Calculated properties

* intermetallic Co₄Ni (P6₃/mmc, #194): DFT-r2SCAN density ρ 9.21 g/cm3, energy above the convex hull of competing phases 11 meV atom⁻¹, cohesive energy (E_coh) 4.72 eV per atom, density of states at the Fermi level 0.79 per eV per atom
* half-Heusler BiPtY: r2SCAN+D4 magnetic moment 0.00 Bohr magnetons per atom
* NiGeO3 (R-3): G0W0@HSE06 minimum direct quasiparticle gap within a single spin channel (G_0W_0, HSE06 starting point) 5.66 eV, CBM spin splitting ΔE_CBM (G₀W₀/HSE06) 0.00 eV, bandgap from single-shot GW on top of HSE06 5.59 eV, exchange splitting of the valence band maximum from G0W0 on top of HSE06 0.00 eV
* intermetallic BaTi₂Bi₂ (I4/mmm, #139), (103) facet: DFT-r2SCAN electron work function 3.41 eV
* Ba₂Ge (barium germanide) (P-62m, #189): r2SCAN with spin-orbit coupling E_inv (r2SCAN, negative for inverted bands) -0.64 eV
* Ba₂PF (R-3m, #166): DFT-r2SCAN E_f -2.25 eV per atom
* Cs₃Sb₂Br₉ (P-3m1, #164), (01-11) facet: r2SCAN+rVV10 surface energy per unit area 0.18 J/m2
* Tl₄Os₃TaO₁₂ (thallium osmium tantalum oxide) (C2, #5): r2SCAN+rVV10 energy gain of the lowest magnetic state found (collinear or noncollinear) over the trial's own order 0.0 meV per magnetic atom, noncollinear stabilization energy with the crystal structure held fixed 0.0 meV per magnetic atom, stabilisation energy of non-collinear magnetic order with respect to the lowest-energy collinear order 0.0 meV per magnetic atom, energy gain of noncoplanar order over the lowest coplanar or collinear state 0.0 meV per magnetic atom, energy of the FM state above the lowest magnetic order (collinear or noncollinear) 194 meV per magnetic atom, μ₀M (noncollinearity allowed) 0.00 T
* Ru₃Si (ruthenium silicide) (Pnma, #62): DFT-r2SCAN density ρ 10.36 g/cm3, energy above the convex hull of competing phases 160 meV atom⁻¹, cohesive energy (E_coh) 6.06 eV per atom, density of states at the Fermi level 0.88 per eV per atom
* B₆C₁₂N₇ (R-3c, #167): DFT-HSE06 calculated minimum direct band gap 0.95 eV
* Ba₃IrO₅ (barium iridium oxide) (Pnma, #62): DFT-r2SCAN maximum local magnetic moment 1.11 Bohr magnetons, volume magnetization μ_0M 0.00 T, E(lowest non-FM order) − E(FM) -9 meV per magnetic atom
* K2Ba3Pd4O8 (Pm): DFT-r2SCAN cell volume per atom 18.5 A^3/atom
* La₃Ge₂ (lanthanum germanide) (Cmmm, #65): the learned potential PET-MAD, at its own relaxed structure and not DFT's volume after relaxation with a machine learning potential 28.49 A^3/atom, E_f (MLIP energies, MLIP-relaxed geometries) -0.793 eV per atom, MLIP energy above competing phases (MLIP-relaxed structures) 110 meV atom⁻¹
* Sc₃N (scandium nitride) (P6₃/mmc, #194): DFT-r2SCAN cell volume per atom 18.2 A^3/atom
* MnFe₂B₄ (manganese iron boride) (Immm, #71): DFT-r2SCAN cell volume per atom 7.9 A^3/atom
* AuIrO₄ (gold iridium oxide) (P2₁/c, #14): DFT-r2SCAN magnetic moment 0.00 Bohr magnetons per atom
* intermetallic CoZn₂In (Pmmm, #47): DFT-r2SCAN density ρ 7.31 g/cm3, energy above the convex hull of competing phases 255 meV atom⁻¹, cohesive energy (E_coh) 2.32 eV per atom, density of states at the Fermi level 0.46 per eV per atom
* MnCuAs (P4/nmm): DFT-r2SCAN E_f -0.21 eV per atom
* MnPtO4 (I41md): DFT-r2SCAN E_f -1.30 eV per atom
* Li₃MoO₅H (P-1, #2), (11-1) facet: DFT-r2SCAN ionization energy 6.87 eV
* Hf₃O₇ (hafnium oxide) (C2/m, #12): r2SCAN+rVV10 density ρ 9.23 g/cm3, energy above the convex hull of competing phases 55 meV atom⁻¹, cohesive energy (E_coh) 7.43 eV per atom
* intermetallic Zr₂FePt (Pmma, #51): DFT-r2SCAN (remark: the magnetic order is undecided) maximum local magnetic moment 2.54 Bohr magnetons, volume magnetization μ_0M 0.25 T, magnitude of the spin polarization at the Fermi level 6 %, E(lowest non-FM order) − E(FM) 2 meV per magnetic atom
* Cu₂Mg₃O₅ (copper magnesium oxide) (C2, #5): r2SCAN+U density ρ 4.91 g/cm3, energy above the convex hull of competing phases 37 meV atom⁻¹
* Bi₂UO₆ (bismuth uranium oxide) (Immm, #71): DFT-HSE06 calculated minimum direct band gap 2.29 eV
* Fe2AgGe (I4/mmm): DFT-r2SCAN E_f 0.15 eV per atom
* intermetallic ScMgNi₅ (P1, #1): DFT-r2SCAN E_f -0.31 eV per atom
* InSbSe₃ (P2₁/m, #11): r2SCAN+rVV10 density ρ 5.95 g/cm3, cohesive energy (E_coh) 3.19 eV per atom [measured: InSbSe3 (α, orthorhombic): density = 6.16 g/cm³]
* MoN4 (P312): DFT-r2SCAN E_f 0.16 eV per atom
* Pd2Te3 (P63/mmc), no spin: r2SCAN+rVV10 density ρ 8.56 g/cm3, cohesive energy (E_coh) 3.62 eV per atom, density of states at the Fermi level 0.533 per eV per atom
* intermetallic Ti₄FeCo (F-43m, #216): DFT-r2SCAN E_f -0.16 eV per atom
* Rb3Cu2O5 (Cmcm): r2SCAN+U (remark: the magnetic order is undecided) magnetic moment 0.10 Bohr magnetons per atom
* intermetallic V₉InSn₂ (P4₂/mmc, #131): PBEsol+DMFT at 600 K with a fixed double counting, paramagnetic DMFT bandgap E_g in the PM phase 0.0 eV, m*/m_DFT from DMFT 1.58, DMFT Sommerfeld coefficient per mole of formula units 88.0 mJ/(mol K²), largest DMFT instantaneous on-site magnetic moment (z component) 2.05 Bohr magnetons, largest screened local moment along one axis from paramagnetic DMFT 0.61 Bohr magnetons